DFT results

AuGaHgY (F-43m), at the lattice parameters of MgYAuGa by HSE06 hybrid DFT -> frequency of the lowest Γ-point optical mode (negative values denote imaginary frequencies) 84.12 cm⁻¹
GaAs2 (Pa-3) by DFT (PBEsol) -> volume 20.1 Å3/atom
Al4As4InN (R3m), at the lattice parameters of InGa4NAs4 by B1WC -> calculated direct band gap 0.538 eV
Li2MgGeTe4 (I-4) by GLLB-SC -> calculated direct band gap 2.315 eV